Computed values

crystal  symmetry  system  experiment  theory  calculated band gap [eV]
tetragonal yttrium orthovanadate (YVO4)  I41/amd  -  band gap 3.8 eV  DD-RSH-CAM  6.0
Fe2Ga2Si  C2/m  -  -  optB86b-vdW  0.0
cubic cadmium fluoride  -  -  band gap 8.0 eV (approximate value)  HSE06+D3(BJ)  5.1
LiCu2VSe3S  Cm  -  -  HLE16  0.8
IrAsTe  P213  on the lattice of IrSbTe  -  HSE06 hybrid DFT  1.4
trigonal Al3 Ga3 P2 Sb4  P3m1  -  -  SCAN  0.0
monoclinic F1 Se1 Zn1  C2  biaxial ε_∥ = +2.4%, (001) plane  -  DD-RSH-CAM  3.9
α-Bi2SeO5  Aem2  biaxial ε_∥ = -0.8%, (100) plane  -  HSE06+D3(BJ)  4.1
trigonal Nb1 S2 Se2 Sn1  P-3m1  biaxial ε_∥ = +1.2%, (0001) plane  -  DFT-LDA  0.0
orthorhombic Bi1 Li2 Rb1  Pmmn  -  -  WC  0.2
tetragonal Ni2 V3  I4/mmm  under uniaxial strain of +2% in the [001] direction  -  HSE06 hybrid DFT  0.0
orthorhombic Na2 S2 Se2 Si1 Zn1  Fmm2  biaxially strained by +2.4% in the (010) plane, cell otherwise fixed  -  HSE06 hybrid DFT  2.0
Li3Bi  Immm  -  Li3Bi (Fm-3m): band gap 0.7 eV (thermal gap)  HSE06@PBE  0.8
monoclinic sodium hydrogen selenide (NaHSe)  C2  -  -  HSE06 hybrid DFT  3.6
cubic H1 N1 Ti1  F-43m  -  -  HSE06 hybrid DFT  1.3
LiAgPbSnS2Se2  P1  -  -  HSE06 hybrid DFT  2.1